When the fluorite-type NiSi$_2$ (111) surface is calculated with RPA, on RPBE's structures, the CO adsorption energy E$_{ads}$ calculated within the random-phase approximation (RPA) is 0.32 eV.
We ran HSE06 on gruzdevite (Cu$_6$Hg$_3$Sb$_4$S$_{12}$) and found that its theoretical VBM–CBM gap is 1.2 eV.